Calculated properties

When rhombohedral Cu2NiSr in R3m is calculated with GGA-PBEsol, the D(E) averaged from about 0.2 eV below to about 0.2 eV above EF is 0.464 states/eV per atom, the mean Fermi velocity ⟨vF⟩ is 5.317 10⁵ m/s, the modulus of rigidity (Hill average) is 31.03 GPa, the E_VRH is 80.96 GPa, the c11 is 169.6 GPa and the c12 is 61.01 GPa.